Computed values

hexagonal Cd(OH)Cl in P6₃mc, #186; HSE06 hybrid DFT; computed direct band gap 4.06 eV
monoclinic CaPdO₂ in C2/m, #12; r2SCAN meta-GGA; volume per atom 13.1 Å^3/atom
perovskite-type SmRh₃B; r2SCAN meta-GGA; incompressibility 189 GPa
ZnSn3Nb2O9 in Cm, neutral O vacancy; r2SCAN meta-GGA; total magnetic moment change ΔM upon vacancy formation 0.00 μ_B